Computed values

HfTiO4 (P21212); PBEsol; density 7.206 g/cm³; average nearest-neighbour interatomic distance 1.953 Å; lattice parameter a 4.699 Å; b-axis lattice constant 5.071 Å; cell length c 5.616 Å; shortest Ti–X distance (X any atom) 1.892 Å [measured: HfTiO4 (Pbcn): density 7.21 g/cm³]
InWO3 (Pm-3m), +1.5% uniaxial strain along [001]; PBEsol; density 9.188 g/cm³; average nearest-neighbour interatomic distance 2.145 Å; shortest In nearest-neighbour distance 2.791 Å; longest In bond length in the first coordination shell 2.817 Å; mean transverse strain ε_trans -0.345 %
CoRu2Si6 (Immm); PBEsol; density 5.755 g/cm³; average nearest-neighbour interatomic distance 2.300 Å; lattice parameter a 3.656 Å; b-axis lattice constant 6.159 Å; cell length c 11.01 Å; ⟨d⟩ from the Ru site to its 8 NNs 2.476 Å
ordered AlTe0.25Se0.25S0.5 (Fmm2, No. 42); PBEsol; density 3.482 g/cm³; average nearest-neighbour interatomic distance 2.509 Å; lattice parameter a 6.029 Å; b-axis lattice constant 10.76 Å; cell length c 11.13 Å; mean radius of the first coordination shell around the aluminum site 2.973 Å
zinc-blende ZnS (F-43m), -1.6% uniaxial strain along [110]; PBE; density 4.023 g/cm³; average nearest-neighbour interatomic distance 2.352 Å; shortest Zn nearest-neighbour distance 2.352 Å; longest Zn bond length in the first coordination shell 2.359 Å; mean transverse strain ε_trans 0.460 % [measured: unstrained ZnS (α, cubic, F-43m): density 4.09 g/cm³ (293 K)]
ordered SnHf0.5Zr0.5O3 (P4/mmm, No. 123); PBEsol; density 7.178 g/cm³; average nearest-neighbour interatomic distance 2.228 Å; lattice parameter a 4.116 Å; cell length c 8.234 Å; ⟨d⟩ from the Sn site to its 12 NNs 2.911 Å
niobium zirconium tantalum silicide NbZrTa2Si8 (Amm2, No. 38); r2SCAN; density 6.956 g/cm³; average nearest-neighbour interatomic distance 2.520 Å; lattice parameter a 7.175 Å; b-axis lattice constant 3.578 Å; cell length c 14.33 Å; ⟨d⟩ from the Ta site to its 10 NNs 2.712 Å
praseodymium vanadium oxide Pr2V2O7 (Fd-3m, No. 227); PBEsol; density 6.370 g/cm³; average nearest-neighbour interatomic distance 2.012 Å; lattice parameter a 10.11 Å; ⟨d⟩ from the Pr site to its 2 NNs 2.189 Å